DFT results

Compound  Space group  Theory  Remark  Result
CdIn2Se4  I-42m  r²SCAN+rVV10 and r²SCAN  signs depend on the cell's orientation  piezoelectric coefficient d14 -11.0 pC/N; piezoelectric coefficient d36 -8.5 pC/N
SrCa2WO6  R3  DFT-r2SCAN  signs depend on the cell's orientation  piezoelectric coefficient d11 -0.1 pC/N; piezoelectric coefficient d14 3.8 pC/N; piezoelectric coefficient d15 -11.9 pC/N; piezoelectric coefficient d22 -1.9 pC/N; piezoelectric coefficient d31 0.4 pC/N; piezoelectric coefficient d33 -6.0 pC/N
BaAgAuGeS4  C2  r²SCAN+rVV10 and r²SCAN  signs depend on the cell's orientation  piezoelectric coefficient d34 8.5 pC/N; piezoelectric coefficient d36 12.7 pC/N
Sr3GeO5  I4cm  DFT-r2SCAN  signs depend on the cell's orientation  piezoelectric coefficient d15 3.4 pC/N; piezoelectric coefficient d31 -2.9 pC/N; piezoelectric coefficient d33 17.8 pC/N